{"compound": "a free-standing (111) film of 5 cation layers cut from non-polar orthorhombic (Pbcn) ZrO2", "system": "indexed on a 5.0 × 5.6 × 5.2 Å cell, with 2 × (O replaced by 2 F) on each face per 48 Å² cell", "method": "r2SCAN+rVV10", "remark": "not checked against measurements; the Pbcn crystal isn't quite a minimum", "ECoN in cation layer 1 from the surface (mean of both sides)": 5.3, "ECoN in cation layer 2 from the surface (mean of both sides)": 5.7, "ECoN in cation layer 3 from the surface (mean of both sides)": 5.8}
{"compound": "the reaction Ti(N(CH3)2)2(NH)Cl2* → Ti(N(CH3)2)2(HCl)NCl* on N/Ti-terminated TiN(100)", "method": "rev-vdW-DF2", "d(N–H) at the transition state for the bond being cleaved [Å]": 3.69, "d(Cl–H) at the transition state for the incipient bond [Å]": 1.30, "abs(ν_imag) at the TS, rigid slab [cm^-1]": 190, "q_ads(TS), net Bader charge [e]": -1.21, "change in forward activation energy on including zero-point energy [eV]": -0.10}
{"compound": "MgAl2O4 spinel", "system": "Cu-for-Al substitution (Cu_Al)", "method": "HSE06", "remark": "less sure for a partly filled d or f shell; the host's gap may be too narrow; this method missed its lab check", "(0/+) CTL above the VBM [eV]": 0.63, "(0/+) CTL below the CBM [eV]": 6.55, "(-/0) CTL above the VBM [eV]": 2.90, "(-/0) CTL below the CBM [eV]": 4.28, "(2-/-) CTL above the VBM [eV]": 5.51, "(2-/-) CTL below the CBM [eV]": 1.67}
{"compound": "V_O in a stack of (001) m-HfO2 between (001) Ti3AlC electrodes", "system": "2.0 Å from the outermost electrode layer at interface 1, site with 2 Hf + 1 Ti nearest neighbours, areal density 7.5×10¹³ cm⁻²", "method": "r2SCAN", "remark": "one site in one model", "defect-to-electrode electron transfer (Bader charge analysis)": 0.19, "shortest Ti-Hf distance across the vacancy [Å]": 3.15}